Computed values

crystal, symmetry, method, remark, ΔH_mix relative to Li3YAs2 (P-3m1) and Li3LuAs2 (P-3m1) [meV atom⁻¹]
monoclinic Li6YLuAs4 (lithium yttrium lutetium arsenide), #12, rSCAN, doubtful: it includes the strain energy of another functional's geometry, 0.990